According to diffusion Monte Carlo on cohesion (with LDA's fixed nodes, against r2SCAN+rVV10), I2O5 in P21/c has a DMC correction to E_coh of -0.34 eV atom⁻¹.

According to r²SCAN, Sn2ZnLu in P4/nmm has a net magnetic moment μ of 0.00 μ_B/atom.

According to r2SCAN+rVV10, GdFeO3-type ZrBaS3 has a mean atomic volume of 24.9 Å³/atom.

At the r2SCAN+U level, TiFe3BaO7 in P312 shows a formation energy from the elements of -2.32 eV atom⁻¹.

According to r²SCAN, Ni2ThB2 in C2/c (spin-unpolarized) has a mean atomic volume of 12.8 Å³/atom.

At the the learned potential PET-MAD, at its own relaxed structure and not DFT's level, K4CO5 in P-1 shows a volume of the structure optimised with an ML potential alone of 18.37 Å³/atom, a formation energy E_f from a purely MLIP-based relaxation of -1.603 eV atom⁻¹ and a MLIP hull distance at the MLIP-optimized geometry of 29 meV per atom.

According to GGA-PBE, Rh5Fe2Sc in I4/mmm has a maximum on-site magnetic moment of 2.82 μB, a saturation magnetization of 0.00 T, an abs(P(E_F)) of 0.0 % and a min(E_non-FM) − E_FM of -109 meV per magnetic atom.

According to r²SCAN, TcCoO3 in R3 has a mean atomic volume of 10.6 Å³/atom.

At the GGA-PBE level, CoFe3B4 in Pm shows a crystal density of 7.06 g/cm³, a signed distance to the hull of all other phases (positive above) of 17 meV per atom, an E_coh per atom of 5.97 eV atom⁻¹ and a total DOS at the Fermi energy of 0.57 per eV per atom.

At the r²SCAN level, Mn2NpGe2 in I4/mmm shows a theoretical band gap of 0.00 eV.

At the r²SCAN level, Al2TeO6 in R3 shows a shear modulus of 109 GPa and a modulus of elasticity of 268 GPa.

According to r²SCAN, TiV2SnH2 in Ama2 has a formation energy from the elements of -0.31 eV atom⁻¹.